In2GaAlAs4 (Cm); DFT-PBE; mean atomic volume: 26.4 A^3/atom
Li2Ni3Ga (R-3m), biaxial ε∥ = -1%, (10-10) plane; PET-OMat-S (machine-learned potential); mean atomic volume: 12.9 A^3/atom